Task: estimate the LDA + Kubo-Greenwood on PBEsol geometries result for structurally amorphous Mo54N36O10 (melt-quenched, static structure) (remark: the same calculation in r2SCAN missed its lab check on glasses; not fully relaxed; a learned potential made the glass).
Answer: zero-temperature resistivity 215 uOhm cm

Q: What does LDA + Kubo-Greenwood on PBEsol geometries give for randomly distributed Ir_Ta substitutional defects in tantalum (space group No. 229) (mean over directions with stationary atoms, 12.0 defects for every 100 sites of the host lattice)?
A: The ρ0 is 28.6 uOhm cm and the specific residual resistivity of the defects ρ0/c is 2.4 μΩ cm per % of sites.

Q: What does PBEsol + Kubo-Greenwood give for randomly placed Si vacancies in FeSi2 (space group P4/mmm) (6.2 per 100 lattice sites, or 9% of the Si sites, begun with parallel moments, atoms at rest, averaged over directions, two spin channels in parallel) (remark: spin mixing could raise it; may be somewhat high, as the method gives the perfect crystal a resistivity too; the host has few or slow carriers, so it may be off severalfold; not fully relaxed)?
A: The ρ0 is 146 uOhm cm and the specific residual resistivity of the defects ρ0/c is 23 μΩ cm per % of sites.

Task: estimate the LDA + Kubo-Greenwood on PBEsol geometries result for amorphous Mo30Si45C25 (melt-quenched, atoms at rest) (remark: the same calculation in r2SCAN missed its lab check on glasses; the true value may be far higher, owing to localization; glasses richer in Si come out far too low; some light atoms bonded to each other; a learned potential made the glass).
Answer: zero-temperature resistivity 288 uOhm cm

Q: What does r2SCAN + Kubo-Greenwood on PBEsol geometries give for randomly placed Ti atoms on Ni sites in NiSi (space group Pnma) (12.0 per 100 lattice sites, or 24% of the Ni sites, atoms at rest, averaged over directions) (remark: the lattice partly rebuilt itself on relaxing; a cell changed shape, which a film might not allow)?
A: The ρ0 is 200 uOhm cm and the specific residual resistivity of the defects ρ0/c is 17 μΩ cm per % of sites.

Task: estimate the LDA + Kubo-Greenwood on PBEsol geometries result for randomly distributed Ga_Si substitutional defects in cobalt disilicide (space group No. 225) (concentration 4% on the silicon sublattice, 2.9 per 100 sites overall, frozen ions, orientationally averaged) (remark: the extrapolation to zero broadening is over 20% unsure).
Answer: ρ0 4.2 uOhm cm and specific residual resistivity of the defects ρ0/c 1.4 μΩ cm per % of sites

Q: What does LDA + Kubo-Greenwood on PBEsol geometries give for randomly distributed Mg_Ir substitutional defects in iridium (space group No. 225) (mean over directions with stationary atoms, 2.9 defects for every 100 sites of the host lattice) (remark: spin-orbit coupling, which is left out, would probably raise it)?
A: The ρ0 is 11.2 uOhm cm and the specific residual resistivity of the defects ρ0/c is 3.9 μΩ cm per % of sites.

Task: estimate the r2SCAN + Kubo-Greenwood on PBEsol geometries result for randomly placed Ag atoms on Cu sites in Cu (space group Fm-3m) (5.8 per 100 lattice sites, atoms at rest, averaged over directions).
Answer: ρ0 0.48 uOhm cm and specific residual resistivity of the defects ρ0/c 0.083 μΩ cm per % of sites